First-principles data

Ba2SrO3 [Fddd, No. 70] was studied in DFT-LDA (remark: doubtful: it includes the strain energy of another functional's geometry), where its formation energy from the elements equals -2.94 eV/atom.
Sc3Au2CuZn3 [P31m, No. 157] was studied in r²SCAN, where its lattice parameter a equals 7.051 Å and its unit-cell parameter c equals 3.638 Å.
Within HSE, RbNa2AsCl6 [R-3, No. 148] is found to have a mean atomic volume of 31.4 Å³/atom.
Within DFT-LDA, As substituting for S (site 2 of 3) in a sheet of Sn5S6Se4 (1 in 12) (remark: doubtful) is found to have a vacuum work function of 6.45 eV.
IrNiO4 [I4_1md, No. 109] was studied in r²SCAN (remark: doubtful; without LO-TO splitting), where its highest phonon wavenumber at q = 0 (without LO–TO splitting) equals 783 cm-1.
The neutral antimony vacancy in La5Pb3Sb [P6_3/mcm, No. 193] (36-atom cell, from the pure elements) was studied in GGA-PBEsol, where its formation energy E_f equals 1.97 eV.
A germanium atom occupying a titanium lattice site in CdI2-type TiTe2 (25% Ge) was studied in HSE, where its average DOS within approximately ±0.4 eV of the Fermi level equals 0.383 states/eV per atom.
The neutral iridium vacancy in Ca2IrCuN [P4/mmm, No. 123] (30-atom cell, from the pure elements) was studied in PET-MAD-S 1.6 (machine-learned potential), where its formation energy E_f equals 2.09 eV.
Within r²SCANh, neutral interstitial fluorine in B2PSb [R3m, No. 160] (32-atom cell) (remark: doubtful) is found to have a total spin moment m_s of the cell of 0.500 μB and a maximum local spin moment of 0.067 μB.
Within HSE06+D3, LaFAt2 [R3m] is found to have a mean atomic volume of 33.4 Å³/atom.
Within PET-OMat-S (machine-learned potential), Fe3Co4Ge2 [P-3m1, No. 164] is found to have a mean atomic volume of 11.7 Å³/atom.
Neutral interstitial hydrogen in HgMnF6 [R-3, No. 148] (32-atom cell, from the pure elements) was studied in HSE (remark: doubtful: it includes the strain energy of another functional's geometry), where its formation energy E_f equals -1.26 eV.
The neutral arsenic vacancy (site 7 of 7) in ordered In0.125Al0.875As0.875Sb0.125 [Cm, No. 8] (48-atom cell) was studied in TASK, where its calculated widest gap in the density of states around E_F equals 0.804 eV and its calculated energy gap between occupied and unoccupied states equals 0.000 eV.
SnGe7 [C2/m] was studied in HSE, where its average DOS within approximately ±0.4 eV of the Fermi level equals 0.023 states/eV per atom.
Within TM, K3Na3Pt3SbTe5 [P1] (far pair) is found to have a total spin moment m_s of the cell of 1.986 μB and a maximum local spin moment of 0.206 μB.
The (110) surface of Ti2RuNiSb2 [I-42d] (10.6 Å film) was studied in TASK, where its EA equals 3.57 eV.